First-principles data

Within DFT-PBEsol, interstitial B at the coincidence interface of Si-terminated NiSi2(111) with O-terminated α-quartz SiO2(0001) (one solute atom per 0.88 nm², matched at 7:4 surface cells, rotated by 19.1°, SiO2 strained by 2.4% and 2.4%) (remark: the same calculation in r2SCAN missed its lab check; an idealized interface, with no sites tried inside the SiO2; the partner has distorted; may depend strongly on the coverage; the conductor would break within itself first; the bare oxygen-rich face may have a lower form) is found to have a Rice-Wang change in the work of separation per solute atom (negative if embrittling) (solute on the NiSi2 fracture surface) of -0.42 eV.
An O atom (neighbours Ga at 1.88 Å (which has 4 O), Zn at 1.97 Å (4 O), Ga at 2.00 Å (6 O)) in amorphous Ga-Zn mixed oxide with a molar Ga-to-Zn ratio of 1:1 (defect-free, quenched sample 7) was studied in r²SCAN ΔSCF (remark: not checked against measurements; a learned potential made the glass), where its core-level O 1s binding-energy shift (relative to its element's mean in the defect-free film) equals -0.10 eV.
octafluorocyclobutane adsorbed on amorphous HfO2 with 6.7 F per nm² (coverage 0.84 per nm², intact) was studied in r²SCAN+rVV10 (remark: one small patch, and a learned potential made the glass; the surface is metastable, as it has a lower form), where its deformation energy of the surface equals 0.03 eV, its deformation energy of the adsorbate equals 0.04 eV, its interaction energy of the deformed adsorbate and surface equals -0.79 eV and its nonlocal dispersion term of the adsorption energy equals -0.44 eV.
a free-standing (101) slab of tetragonal (P42/nmc) ZrO2 with 6 cation layers (indexed on a 3.6 × 3.6 × 5.2 Å cell, bare, doped with 1 La for Zr and 1 F for O per 45 Å² cell, dopants in the middle layers) was studied in r²SCAN+rVV10 (remark: not checked against measurements), where its mean effective coordination number of La equals 7.9, its mean bond length of La equals 2.435 Å, its mean Bader charge of La equals 2.16 e, its mean number of cations bound to F equals 3, its mean bond length of F equals 2.260 Å and its mean Bader charge of F equals -0.81 e.
The etch step *InF4 + *O + HF(g) + H2O(g) → *InF4-F + *O-H + H2O(g) (HF splitting its H-F bond over InF4 and O, with H2O as the proton's relay) on fluorinated Ia-3 In2O3(111) carrying 10.1 F per square nanometre (1.78 nm² cell) was studied in HSE06-D3(BJ)//r²SCAN+rVV10 (remark: one edge is a state of the slab's back; the surface has many forms, and lower ones may exist), where its computed gap of the thin slab with its surface states (before the step) equals 2.50 eV, its highest occupied level of the slab (before the step, relative to vacuum) equals -8.45 eV and its lowest unoccupied level of the slab (before the step, relative to vacuum) equals -5.96 eV.
the short-circuited HfN(111)/wz-Ga0.67Sc0.33N(0001)/HfN(111) heterostructure with each electrode terminated by its Hf plane (8 cation planes thick, ordered alloy with zigzag chains of the rarer cation, rock-salt HfN strained to fit the film, single domain) was studied in r²SCAN+rVV10 (remark: not checked against measurements; an interface reacted), where its out-of-plane zero-field polarization of the structure in the film's middle (counted from the layered hexagonal structure) equals 116.6 μC/cm² and its out-of-plane strain in the film's middle (relative to the bulk at the same in-plane lattice) equals 0.4 %.
Within r²SCAN+rVV10, the band of the wag of CH2 bonded to three Ru (one mode per cell) at the reacting site after the step Me* → CH2* + H* (earlier: Me is adsorbed alone) on bare Ru(0001) (1.0 nm² cell) (remark: such values missed their lab check in r2SCAN+rVV10; the product may have lower forms) is found to have a harmonic wavenumber of 677 cm-1.
The vacancy-vacancy pair (V_N–V_Al) in AlN (net spin 1 μB at charge +3 and 0 μB at charge +2, in a metastable form at charge +2) was studied in HISS (remark: the spin is unsure; may be a broken-symmetry spin state; the carrier changes its orbital on the way; such barriers missed their lab check, and real ones can be far lower), where its classical capture barrier from the configuration-coordinate curves (hole capture at charge +2) equals 0.00 eV and its Marcus capture barrier (hole capture at charge +2) equals 0.01 eV.